DFT results

H3CdSI3 [P1], sheet, 4 layers / GAM (remark: doubtful) / electron affinity χ 3.18 eV